Calculated properties

## gaseous Hf(NH2)(NMe2)3, name: amidotris(dimethylamido)hafnium
ωB97M-V without VV10//ωB97X-D3(BJ) results
remark: not checked against measurements
isotropic static electronic polarizability: 23.5 Å³

## gaseous ReH3, name: rhenium trihydride
ωB97M-V without VV10//ωB97X-D3(BJ) results
remark: not checked against measurements; a ground state's spin is unsure
isotropic static electronic polarizability: 7.13 Å³

## gaseous Zn(NHtBu)2, name: bis(tert-butylamido)zinc
ωB97M-V without VV10//ωB97X-D3(BJ) results
remark: not checked against measurements
isotropic static electronic polarizability: 21.4 Å³

## gaseous OsMe, name: methylosmium
ωB97M-V without VV10//ωB97X-D3(BJ) results
remark: not checked against measurements
isotropic static electronic polarizability: 10.6 Å³

## gaseous NbOBr3, name: tribromooxoniobium
ωB97M-V without VV10//ωB97X-D3(BJ) results
remark: not checked against measurements
isotropic static electronic polarizability: 16.0 Å³

## gaseous MgCl(SMe), name: chloro(methanethiolato)magnesium
ωB97M-V without VV10//ωB97X-D3(BJ) results
remark: not checked against measurements
isotropic static electronic polarizability: 10.9 Å³

## gaseous Ti(NMe2)(OH)2, name: (dimethylamido)dihydroxotitanium
ωB97M-V without VV10//ωB97X-D3(BJ) results
remark: not checked against measurements
isotropic static electronic polarizability: 12.3 Å³

## gaseous Te(vinyl)Cl, name: chloro(vinyl)tellurium
ωB97M-V without VV10//ωB97X-D3(BJ) results
remark: not checked against measurements
isotropic static electronic polarizability: 11.9 Å³